low-density a-InGaZnO4 (ρ = 4.75 g/cm³), O atom (neighbours Ga at 1.82 Å (which has 4 O), Zn at 1.98 Å (4 O), In at 2.15 Å (3 O); 3.28 Å from the defect) at an O vacancy holding one H (charge 0; as H on metal; the missing O was bonded to 1 Ga and 2 Zn; nearest metals Ga at 1.7 Å, Zn at 2.8 Å, Zn at 2.8 Å, In at 3.0 Å and In at 3.6 Å) by LAK on r2SCAN geometries (remark: not checked against measurements; a learned potential made the glass; this form is never the stable one in HSE06) → isotropic component of the ¹⁷O hyperfine tensor -61.7 MHz, smallest-magnitude principal value of the ¹⁷O hyperfine tensor -48.0 MHz, ¹⁷O hyperfine principal value (intermediate in magnitude) -48.3 MHz, ¹⁷O HFC tensor principal value of greatest magnitude -88.7 MHz
amorphous Ga-Zn oxide (Ga:Zn = 2:1), O atom (neighbours Ga at 1.98 Å (which has 4 O), Zn at 2.03 Å (4 O), Zn at 2.09 Å (4 O), Zn at 2.09 Å (4 O); 2.44 Å from the defect) at an O vacancy holding two H (charge +1; as H2; the missing O was bonded to 2 Ga and 2 Zn; nearest metals Ga at 2.2 Å, Ga at 2.3 Å, Zn at 2.3 Å, Zn at 2.4 Å and Zn at 3.4 Å) by HSE06 on r2SCAN geometries (remark: not checked against measurements; a learned potential made the glass; this form is never the stable one in HSE06) → isotropic component of the ¹⁷O hyperfine tensor -59.3 MHz, smallest-magnitude principal value of the ¹⁷O hyperfine tensor -50.2 MHz, ¹⁷O hyperfine principal value (intermediate in magnitude) -50.4 MHz, ¹⁷O HFC tensor principal value of greatest magnitude -77.2 MHz